Computed values

r2SCAN run on CdAuCsSe2 [Cmme, No. 67], biaxial ε∥ = -0.75%, (001) plane finished: static k value = 10
SevenNet-l3i5 (machine-learned potential) run on orthorhombic PtSi [Pnma] (remark: without LO-TO splitting) finished: highest Γ-point phonon frequency = 362 cm^-1
HSE06 run on cobalt monoboride [Cmcm, No. 63], [010], [100] shear strain component = +1.12% (remark: without LO-TO splitting) finished: highest Γ-point phonon frequency = 727 cm^-1
PBEsol run on SnCa3Sr3S8 [R-3m, No. 166] finished: V/N = 26 Å^3/atom